transition-state theory on r2SCAN+rVV10 gives the reaction C6H4N3* + H2 → benzotriazole + H* at a full inhibitor layer of benzotriazole (bound by benzotriazole → C6H4N3* + ½ H2; 5.0 per nm²) on bare TiN(100) (1.78 nm² cell, gas at 10 Pa) (remark: this method missed its lab check on layers' densities and losses; the loss may only thin the layer) a log10 of the site-normalised net rate (s⁻¹) at 150 °C, parallel reactions not considered of -14.4, a log10 of the site-normalised net rate (s⁻¹) at 250 °C, parallel reactions not considered of -10.0, a log10 of the site-normalised net rate (s⁻¹) at 350 °C, parallel reactions not considered of -7.0 and a log10 of the site-normalised net rate (s⁻¹) at 450 °C, parallel reactions not considered of -4.9. rev-vdW-DF2//r2SCAN+rVV10 predicts that the reaction C3H7O* → C3H7* + O* at a full inhibitor layer of isopropanol (bound by iPrOH → C3H7O* + ½ H2; 4.0 per nm²) on clean W(110) (cell footprint 1.48 nm²) (remark: r2SCAN+rVV10 missed its lab check on layers' densities and losses; the products may lie far above their lowest places) has a heat of reaction at the DFT energy level (ΔE), to adsorbed products of -0.67 eV. r2SCAN+rVV10 predicts that the reaction Si-H* + RuCp2 → Si-Ru(C5H5)* + CpH (with further changes of bonds; RuCp2 = bis(cyclopentadienyl)ruthenium) on OH/H-terminated Si(100)-(2×1) (one of each per dimer, all OH on the same side of the dimer row) (cell footprint 1.18 nm²) (remark: not checked against measurements; other bonds change too) has a net reaction energy with reactants and products at infinite separation of 0.58 eV. transition-state theory on rev-vdW-DF2//r2SCAN+rVV10 predicts that the reaction O-H* + MoCl5 → O-MoCl4* + HCl at a full inhibitor layer of aniline (bound by aniline + OH* → C6H6N* + H2O; 3.3 per nm²), less one molecule per cell, on hydroxylated hexagonal La2O3(0001) (10.0 OH/nm²) (lateral cell area 1.20 nm², under 10 Pa of gas) (remark: not checked against measurements; from a constrained structure, not a true saddle; other bonds change too; the adsorbed precursor is ionized, so this holds only at about one per cell; the slab has a lower form; the surface has many forms, and lower ones may exist; the true top may be higher; with estimated vibrations) has a log10 of the site-normalised net rate (s⁻¹) at 250 °C, parallel reactions not considered of 4.1, a log10 of the site-normalised net rate (s⁻¹) at 400 °C, parallel reactions not considered of 4.1 and a log10 of the site-normalised net rate (s⁻¹) at 550 °C, parallel reactions not considered of 4.0. transition-state theory on rev-vdW-DF2//r2SCAN+rVV10 gives the reaction Mo(PhEt)2 → Mo(PhEt)* + PhEt (Mo(PhEt)2 = bis(ethylbenzene)molybdenum) on 4H-SiC(0001), with one H on each top Si atom (0.98 nm² cell, gas at 10 Pa) (remark: this method missed its lab check on sticking probabilities; a lower path may exist; crowded by its periodic images; on the hexagonally stacked one of this polytype's two terraces) an Arrhenius activation energy referenced to the adsorbed state at 250 °C of 2.23 eV and a log10 of the forward rate constant from the adsorbed state (s⁻¹) at 250 °C of -8.4. transition-state theory on r2SCAN+rVV10 predicts that the reaction N-H* + RuCp2 → N-Ru(C5H5)* + CpH (RuCp2 = bis(cyclopentadienyl)ruthenium) on β-Si3N4(0001) with 6.0 Si-H and 6.0 NH per nm² (1.50 nm² cell, gas at 10 Pa) (remark: this method missed its lab check on sticking probabilities; other bonds change too; with estimated vibrations) has a log10 of the site-normalised net rate (s⁻¹) at 150 °C, parallel reactions not considered of -29.3, a log10 of the site-normalised net rate (s⁻¹) at 250 °C, parallel reactions not considered of -23.7, a log10 of the site-normalised net rate (s⁻¹) at 350 °C, parallel reactions not considered of -19.9 and a log10 of the site-normalised net rate (s⁻¹) at 450 °C, parallel reactions not considered of -17.1. transition-state theory on HSE06-D3(BJ)//r2SCAN+rVV10 gives the reaction MoOF3* + H2 → MoHOF2* + HF on amorphous HfO2 with 6.7 OH per nm², carrying the product of O-H* + MoOF4 → O-MoOF3* + HF (lateral cell area 1.19 nm², under 10 Pa of gas) (remark: not checked against measurements; an unconfirmed saddle; one patch of a glass that a learned potential made; the precursor's own reaction is doubtful; with estimated vibrations) a log10 of the site-normalised net rate (s⁻¹) at 150 °C, parallel reactions not considered of -8.1, a log10 of the site-normalised net rate (s⁻¹) at 250 °C, parallel reactions not considered of -5.8, a log10 of the site-normalised net rate (s⁻¹) at 350 °C, parallel reactions not considered of -4.2 and a log10 of the site-normalised net rate (s⁻¹) at 450 °C, parallel reactions not considered of -3.1. transition-state theory on rev-vdW-DF2//r2SCAN+rVV10 gives the reaction Si(OH)(OtBu)3 → Si(OtBu)3* + OH* (Si(OH)(OtBu)3 = tris(tert-butoxy)(hydroxy)silane) at a full inhibitor layer of (dimethylamino)trimethylsilane (bound by SiMe3(NMe2) → SiC5H14N* + ½ H2; 2.0 per nm²) on clean Mo(110) (lateral cell area 1.54 nm², under 10 Pa of gas) (remark: not checked against measurements; a product has no bond to the surface, and might desorb; from a constrained structure, not a true saddle; other bonds change too; the inhibitors move aside, over an unknown barrier; with estimated vibrations) a log10 of the site-normalised net rate (s⁻¹) at 150 °C, parallel reactions not considered of -16.3, a log10 of the site-normalised net rate (s⁻¹) at 250 °C, parallel reactions not considered of -13.9 and a log10 of the site-normalised net rate (s⁻¹) at 350 °C, parallel reactions not considered of -12.2. transition-state theory on r2SCAN+rVV10 predicts that the reaction O-H* + Ru(tmm)(CO)3 → O-Ru(CO)3(tmm·H)* (Ru(tmm)(CO)3 = tricarbonyl(trimethylenemethane)ruthenium) at a full inhibitor layer of pyridine (bound by pyridine → pyridine*; 1.9 per nm²), less one molecule per cell, on disordered RuO2/Ru(0001) with 3.8 OH nm⁻², a stand-in for ruthenium's native oxide (lateral cell area 1.57 nm², under 10 Pa of gas) (remark: not checked against measurements; from a constrained structure, not a true saddle; one patch of a glass that a learned potential made; the true top may be higher; with estimated vibrations) has a log10 of the first-order pre-exponential factor for reaction of the adsorbed species in s⁻¹ at 250 °C of 13.1. rev-vdW-DF2//r2SCAN+rVV10 predicts that the reaction [C6H5O]* + Ru(tmm)(CO)3 → [C6H5O]Ru(tmm)(CO)2* + CO (Ru(tmm)(CO)3 = tricarbonyl(trimethylenemethane)ruthenium) at a full inhibitor layer of phenol (bound by phenol + OH* → C6H5O* + H2O; 4.1 per nm²), less one molecule per cell, on amorphous SiO2 with 4.1 OH per nm² (1.45 nm² cell) (remark: not checked against measurements; one patch of a glass that a learned potential made; the slab has a lower form) has a reaction energy to the adsorbed products, relative to the separated reactants of 1.89 eV and a net reaction energy with reactants and products at infinite separation of 2.02 eV. transition-state theory on rev-vdW-DF2//r2SCAN+rVV10 predicts that the reaction Ru(tmm)(CO)3 → Ru(tmm)(CO)2* + CO* (Ru(tmm)(CO)3 = tricarbonyl(trimethylenemethane)ruthenium) at a full inhibitor layer of butanoic acid (bound by nPrCOOH → C4H7O2* + ½ H2; 6.1 per nm²) on clean Cu(111) (lateral cell area 1.48 nm², under 10 Pa of gas) (remark: not checked against measurements; a higher saddle may lie on the way; a surface atom is drawn up, over an unknown barrier; an unconfirmed saddle; the inhibitors move aside, over an unknown barrier; with estimated vibrations) has a log10 of the forward rate constant from the adsorbed state (s⁻¹) at 250 °C of -14.9. transition-state theory on r2SCAN+rVV10 gives the reaction HfCl4 → HfCl3* + Cl* at a full inhibitor layer of butanethiol (bound by BuSH → C4H9S* + ½ H2; 5.7 per nm²) on (2×2)-O/Ru(0001) with 1/4 ML of O at hcp sites (lateral cell area 1.76 nm², under 10 Pa of gas) (remark: not checked against measurements; the inhibitors move aside, over an unknown barrier; the top may be a constrained point on the way into the layer; with estimated vibrations) a log10 of the first-order pre-exponential factor for reaction of the adsorbed species in s⁻¹ at 250 °C of 12.3 and a log10 of the forward rate constant from the adsorbed state (s⁻¹) at 250 °C of -7.1.